DFT results

According to DFT-HSE06, a nitrogen–boron divacancy in h-boron nitride (#194) (at the measured lattice, charge -1, spin 1/2, about C2v symmetry, nucleus: B with 3 N at 1.39 to 1.47 Å, 1.39 Å from the atom with the most spin, mean of 2 alike) has a quadrupole coupling eQVzz/h of ¹¹B of 3.60 MHz, a field-gradient asymmetry η of 0.36, a net spin on the atom (in its Voronoi cell) of -0.004 electrons, a net s spin on the atom (in its PAW sphere) of -0.002 electrons and a net p spin on the atom (in its PAW sphere) of -0.008 electrons.

According to r2SCAN on HSE06 geometries, a carbon-for-silicon substitution next to a boron-for-silicon substitution in beta-silicon nitride (#176) (charge +1, spin 1, about Cs symmetry, nucleus: B with 4 N at 1.55 to 1.61 Å, part of the defect, 1.61 Å from the atom with the most spin) has a quadrupole coupling eQVzz/h of ¹¹B of 0.92 MHz and a net spin on the atom (in its Voronoi cell) of -0.025 electrons.

According to r2SCAN on HSE06 geometries, the nitrogen self-interstitial next to a boron-for-gallium substitution in α-gallium nitride (charge 0, spin 1/2, about Cs symmetry, nucleus: B with 4 N at 1.50 to 1.65 Å, part of the defect, 1.5 Å from the atom with the most spin) has a quadrupole coupling eQVzz/h of ¹¹B of -0.56 MHz and a net spin on the atom (in its Voronoi cell) of -0.004 electrons.

At the r2SCAN on HSE06 geometries level, a boron-vacancy complex in diamond-cubic germanium (#227) (at the measured lattice, charge 0, spin 1/2, about Cs symmetry, nucleus: B with 3 Ge at 2.08 Å, part of the defect, 4.39 Å from the atom with the most spin) (remark: sensitive to the k-mesh) shows a quadrupole coupling eQVzz/h of ¹¹B of 3.23 MHz and a net spin on the atom (in its Voronoi cell) of 0.005 electrons.

According to r2SCAN on HSE06 geometries, B on Si's site in Si2N2O (Cmc21) (charge +1, spin 1, about C1 symmetry, nucleus: B with 1 O at 1.42 Å and 3 N at 1.53 to 1.65 Å, part of the defect, 1.63 Å from the atom with the most spin) has a quadrupole coupling eQVzz/h of ¹¹B of -0.95 MHz and a net spin on the atom (in its Voronoi cell) of -0.028 electrons.

According to DFT-HSE06, B on Si's site next to interstitial Mn in diamond cubic Si (Fd-3m) (charge 0, spin 2, about Cs symmetry, nucleus: B with 4 Si at 2.08 to 2.15 Å and 1 Mn at 2.25 Å, part of the defect, 2.25 Å from the atom with the most spin) has a quadrupole coupling eQVzz/h of ¹¹B of -0.55 MHz, a field-gradient asymmetry η of 0.25, a net spin on the atom (in its Voronoi cell) of 0.043 electrons, a net s spin on the atom (in its PAW sphere) of -0.004 electrons and a net p spin on the atom (in its PAW sphere) of 0.017 electrons.